Simulation summary

According to r2SCAN+rVV10, the (010) surface of Ca5MnP4 (Cm) (8.1 Å film) (remark: not the ground state; doubtful: it includes the strain energy of another functional's geometry) has an E_surf of 1.21 J/m².
At the mBEEF level, RbMg3CdP3 (Pmm2) (remark: doubtful) shows a reciprocal of the direction-averaged inverse hole effective mass of 0.994 mₑ.
According to PBEsol, a neutral Ta vacancy (site 1 of 2) in TaNbC2 (P2/m) (24-atom cell) has an average DOS within approximately ±0.4 eV of the Fermi level of 0.309 states/eV per atom.
According to optB88-vdW, the (001) surface of KGaSe2 (C2/c) (21.4 Å film) has a theoretical E_gap of 2.48 eV.
At the HSE12s level, the (100) surface of Ga3Al2N2P3 (I-4m2) (3.6 Å film) (remark: doubtful: the cells may differ in a second way, such as a distortion that only some of them made, so their differences needn't come from the stated change) shows a theoretical E_g^dir of 1.981 eV.
According to r2SCAN, Se substituting for S (next to 3 Re) in Re3SnS4Te4 (R3m) (1 in 16) has a lattice parameter a of 7.090 angstrom, a unit-cell parameter c of 20.69 angstrom, a mean distance between the dopant and its 3 nearest neighbours of 2.468 angstrom and a relative change in volume per atom of 0.113 %.
According to r2SCAN, SrMgZnGa2 (I-4m2) has an average DOS within approximately ±0.2 eV of the Fermi level of 0.376 states/eV per atom.
At the WC level, TaCo2Ga (Fm-3m) shows an average DOS within approximately ±0.4 eV of the Fermi level of 0.514 states/eV per atom, a spin polarization near the Fermi level of -0.22 %, a largest local spin magnetic moment μ_spin of 0.957 μB, a magnetocrystalline anisotropy energy (positive for an easy axis) of 0.000 meV per atom, a uniaxial magnetocrystalline anisotropy constant K_u (positive for easy axis) of 0.000 MJ/m³ and a local orbital moment on the most magnetic species of 0.057 μB.
At the PBEsol level, a neutral Hf interstitial in MgHf12Al3 (P4/mmm) (32-atom cell, from the pure elements) shows a formation enthalpy of 5.20 eV.
At the r2SCAN+D3(BJ) level, a S dopant on a Cl site (3-fold site) in sodium silver chloride NaAgCl₆ (P1̄, No. 2) (1 out of 24) shows a lattice parameter a of 4.072 angstrom, a lattice parameter b of 6.745 angstrom, a unit-cell parameter c of 8.365 angstrom, a mean dopant–nearest-neighbour distance of 2.282 angstrom and a relative change in volume per atom of 0.603 %.
At the HSE06 level, the (100) facet of WMo₂Al₈ intermetallic (C2/m, No. 12) (9.0 Å thick film) shows an average DOS within approximately ±0.2 eV of the Fermi level of 0.345 states/eV per atom.
According to HSE12s, the (100) facet of platinum palladium boride Pt₂PdB (Cmcm, No. 63) (6.7 Å thick film) (remark: doubtful) has an average DOS within approximately ±0.2 eV of the Fermi level of 0.289 states/eV per atom.
At the PBEsol level, a neutral Al vacancy (next to 8 Al, 2 Nb and 2 W) in NbWAl₆ intermetallic (C2/m, No. 12) (24-site supercell) shows an average DOS within approximately ±0.4 eV of the Fermi level of 0.206 states/eV per atom.
According to HISS, Cs₂RbAsF₆ (Fm3̄m, No. 225) has a theoretical largest spacing between adjacent energy levels near the Fermi level of 6.372 eV and a theoretical energy gap between occupied and unoccupied states of 6.372 eV.
At the HSE06 level, Mn₂Al intermetallic (I4/mmm, No. 139) shows an average DOS within approximately ±0.2 eV of the Fermi level of 0.754 states/eV per atom and a mean Fermi speed of 3.183 10⁵ m/s.
According to HSE06, NiCuAl₄ intermetallic (P3̄m1, No. 164) has a theoretical E_gap of 0.00 eV.
At the r2SCAN level, Y substituting for Ti in ramsdellite TiO2 (Pnma) (1 in 8) (remark: doubtful) shows a theoretical largest spacing between adjacent energy levels near the Fermi level of 1.757 eV. When undoped TiO2 (phase not stated) is measured, the band gap is 3.0 eV (bulk).
At the PBEsol level, the (100) surface of Hf2Rh2In (P4/mbm) (7.5 Å film) shows an electron work function of 3.89 eV.
According to HSE06, the (100) facet of barium strontium bismuth oxide Ba₂Sr₄Bi₃O₂ (I4/mmm, No. 139) (7.6 Å thick film) has an electron work function of 2.95 eV.
At the r2SCAN level, Sr substituting for Ca in Ca2RhAgN (P4/mmm) (1 in 12) shows a ΔE_sub of 0.27 eV.
At the HSE06 level, the hexagonal K₃Bi(0001) surface (P6₃/mmc, No. 194) (16.3 Å thick film) shows a nearest-neighbor distance averaged over all atoms of 3.618 angstrom, a slab thickness d between the centres of the outermost atoms of 14.58 angstrom and a shortest nearest-neighbor distance of 3.573 angstrom.
At the TASK level, Pb substituting for In in MgInF5 (C2/c) (1 in 4) shows a total spin moment per cell of 0.997 μB and a largest local spin magnetic moment μ_spin of 0.411 μB.
According to PBEsol, a film, in (010) orientation, of lithium iron lead oxide LiFePb₂O₆ (~8 Å thick, indexed on the ordered crystal's axes, outermost Pb replaced by Hf) has an electron work function of 5.01 eV.
According to r2SCANh, the neutral Te self-interstitial in Mo₃S₃Se₂Te (P3m1, No. 156) (36-site supercell) has a total spin moment per cell of 0.000 μB and a largest local spin magnetic moment μ_spin of 0.001 μB.
At the r2SCAN+rVV10 level, a Co dopant on a Pt site in CaPtIn₅ intermetallic (P4/mmm, No. 123) (1 out of 4) shows an average DOS within approximately ±0.4 eV of the Fermi level of 0.326 states/eV per atom.
At the PBEsol level, the (110) facet of PdAgZn₂ intermetallic (Fm3̄m, No. 225) (6.5 Å thick film) shows an average DOS within approximately ±0.2 eV of the Fermi level of 0.385 states/eV per atom.
At the r2SCAN+SOC level, a Pb dopant on a Sb site in tin antimonide SnSb₃ (R3̄m, No. 166) (1 out of 24) (remark: doubtful: it includes the strain energy of another functional's geometry) shows a ΔE_sub of 0.30 eV.
According to HSE06, the (11-20) surface of Hf3O (P6322) (13.8 Å film) has an electron work function of 3.37 eV.
At the HSE06 level, RbCO (Fmmm, No. 69) shows an atomic volume of 19.0 Å^3/atom.
According to r2SCAN+D4, an Ag dopant on a Zn site in orthorhombic ZnSiN₂ (1 out of 8) has a theoretical largest spacing between adjacent energy levels near the Fermi level of 2.750 eV and a theoretical energy gap between occupied and unoccupied states of 0.053 eV.
According to SOGGA11, a Sb dopant on a Cr site in WCrMn₄ intermetallic (F4̄3m, No. 216) (1 out of 4) has a ΔE_sub of 0.73 eV.
At the r2SCAN level, the In₃GaN₂As₂(010) surface (Cm, No. 8) (9.6 Å thick film) shows an E_vac − E_VBM of 5.08 eV.